compound, symmetry, system, functional, remark, result
Ru, P6₃/mmc, "foreign Mo atom on the (0001) crystal face, unreconstructed, B-type step (close-packed, triangular microfacet) on the vicinal (011̄9) surface, mean terrace width 10.5 Å, alternating A and B steps, one Mo per 8.1 Å of step edge, Mo adatom at an fcc hollow site on the terrace", PBEsol, -, height above the unrelaxed terrace 1.67 Å; shortest Mo-Ru distance 2.32 Å
"isolated Ta atom on defective free-standing ML GaS (one V_S, upper face)", -, at the energy maximum along the penetration reaction coordinate, r2SCAN+rVV10, the top is a crossing of two electronic states, height above the sheet's mid-plane -3.93 Å; Bader charge of Ta 0.93 e; Hirshfeld moment of Ta 2.86 μB; net spin moment 3 μB; shortest Ta-S distance 2.49 Å; shortest Ta-Ga distance 2.79 Å
amorphous HfO2 with 6.7 F per nm², -, "reaction Hf* + 4 F* + TMEDA(g) → Hf vacancy + HfF4(TMEDA)(g) (TMEDA = tetramethylethylenediamine) at a top Hf atom (originally bonded to 5 F and 1 O), 1.19 nm² cell", rev-vdW-DF2//r2SCAN+rVV10, "not checked against measurements; one patch of a glass that a learned potential made; the surface is metastable, as it has a lower form", overall reaction energy per atom removed 1.56 eV
β-phase Si₃N₄ (0001) surface functionalized with OH at 6.0 groups/nm² and NH at 6.0 groups/nm², -, "etch step (*N)2(*NH)SiF + HF(g) → (*N)2SiF2···*NH2 (HF adding across the Si-N back bond (to *NH)), cell area 1.50 nm²", transition-state theory on HSE06-D3(BJ)//r2SCAN+rVV10, "r2SCAN+rVV10 missed its lab check on barriers; the surface is metastable, as it has a lower form", "log10 of the rate of crossing the barrier in s⁻¹ (from the gas at 1 Torr, per free site, 25 °C) -13.3; log10 of the rate of crossing the barrier in s⁻¹ (from the gas at 1 Torr, per free site, 250 °C) -6.6; log10 of the rate of crossing the barrier in s⁻¹ (from the gas at 1 Torr, per free site, 600 °C) -3.0; log10 of the rate constant of crossing the barrier in s⁻¹ (from the adsorbed state, 25 °C) -9.2; log10 of the rate constant of crossing the barrier in s⁻¹ (from the adsorbed state, 250 °C) 0.0; log10 of the rate constant of crossing the barrier in s⁻¹ (from the adsorbed state, 600 °C) 4.8"
amorphous indium zinc oxide with an atomic In:Zn ratio of 1:5, -, "O atom (bonded to 4 Zn at 1.90 to 2.02 Å), sample 2, generated by quenching, no defect introduced", LAK on r2SCAN geometries, such values missed their lab check; a learned potential made the glass, quadrupole coupling C_Q of ¹⁷O 2.15 MHz
the aqueous half-reaction [Pt(OH)6]²⁻ + 2 H⁺ + 2 e⁻ ⇌ [Pt(OH)4]²⁻ + 2 H2O, -, -, PBE0-D3(BJ)/SMD//B3LYP-D4 with 12 explicit outer waters, the method's mean absolute error on like measurements is 0.19 V, standard reduction potential vs SHE 0.77 V
(112̄1)[11̄00] symmetric tilt grain boundary of hcp Os, -, -, r2SCAN, -, shortest Os-Os distance 2.58 Å
non-crystalline In–Ga–Zn oxide with [In]:[Ga]:[Zn] = 3:1:1, -, "O atom (neighbours Ga at 1.81 Å (which has 4 O), In at 2.07 Å (5 O), In at 2.14 Å (6 O)), sample 2, generated by quenching, no defect introduced", r2SCAN ΔSCF, not checked against measurements; a learned potential made the glass, core-level O 1s binding-energy shift (relative to its element's mean in the defect-free film) 0.39 eV